DFT results

crystal  space group  expt.  functional  remark  E$_{form}$ [eV atom⁻¹]
Ta$_{3}$Ge$_{5}$As  C2, #5  -  PET-MAD-S 1.6 (machine-learned potential)  -  -0.19
Sr$_{2}$MgAlIn$_{2}$  Cm, #8  -  r2SCAN+SOC  doubtful: it includes the strain energy of another functional's geometry  -0.43
Sc3Co6In2Ga  C2/m  -  DFT-PBEsol  -  -0.29
Ti4PtZn  Cmmm  -  BLYP  -  -0.46
RuRh$_{2}$In$_{2}$Ga  I4/mmm, #139  -  DFT (r2SCAN)  -  -0.41
Sr$_{2}$Mg$_{2}$HfScAu$_{4}$  C222, #21  -  PET-OMat-S (machine-learned potential)  -  -0.56
MgNbPd$_{6}$  P4/mmm, #123  -  hybrid DFT (HSE06)  -  -0.66
L12 Pt3Ag  Pm-3m  -  DFT-PBEsol  -  0.03
K$_{4}$Ta$_{3}$NbO$_{12}$  Im$\bar{3}$m, #229  -  DFT (r2SCAN)  -  -2.89
Sr2CuGe  R3m  -  LAK  doubtful: it includes the strain energy of another functional's geometry  -0.35
Hf2Ir2BiSb  P-4m2  -  DFT (r2SCAN)  -  -0.87
GaSb  R$\bar{3}$m, #166  GaSb (F-43m): formation enthalpy = -41.8 kJ/mol (298 K)  DFT (LDA)  -  -0.06
Au2InSn  R3m  -  DFT (LDA)  doubtful: it includes the strain energy of another functional's geometry  -0.12
RbSr$_{2}$Ca$_{3}$  P4/mmm, #123  -  MS-PBEl  doubtful: it includes the strain energy of another functional's geometry  0.12
Mn$_{2}$CuSi  P4/mmm, #123  -  DFT-PBEsol  -  -0.15
Mg$_{4}$Zn$_{2}$GeO$_{8}$  I4/mmm, #139  -  r2SCAN+D3(BJ)-ATM  -  -2.42